Computed values

Task: estimate the HSE06-D3(BJ)//r²SCAN+rVV10 result for the reaction AlBr3* → Al vacancy + AlBr3(g) at a top Al atom (originally bonded to 5 F) on (11-20) surface of α-AlF₃ (1.39 nm² cell) (remark: not checked against measurements; a state may be metastable).
Answer: desorption energy of the etching product 3.03 eV

Task: estimate the RPBE//r²SCAN+rVV10 result for the reaction Zr(acac)3* + F* → Zr vacancy + ZrF(acac)3(g) at a top Zr atom (originally bonded to 6 F; already out on the surface, 6.4 Å from its lattice site) on F-terminated m-ZrO₂(-111) (18.0 F nm⁻²) (in a rebuilt form of the surface, 1.33 nm² cell) (remark: not checked against measurements; crowded by its periodic images; the surface has many rebuilt forms, and lower ones may exist; the surface is metastable, as it has a lower form).
Answer: desorption energy of the etching product 0.23 eV